Computed values

Formula; Case; Method; Remark; Peak cross-section of the O K-edge absorption (the only peak) [Mb]
amorphous ternary oxide containing indium and zinc in a mole ratio of 5 to 1; "O atom (of a hydroxyl; neighbours Zn at 1.98 Å (which has 4 O), Zn at 2.12 Å (5 O), In at 2.21 Å (6 O); H at 1.026 Å; 1.03 Å from the defect) at interstitial H (charge +1; as a hydroxyl; nearest metals Zn at 2.5 Å, Zn at 2.5 Å, In at 2.7 Å, In at 2.7 Å and In at 2.8 Å), 1 eV broadening, energies calibrated against the measured ZnO peak"; LAK with a full core hole on r²SCAN geometries; "not checked against measurements; a learned potential made the glass"; 1.25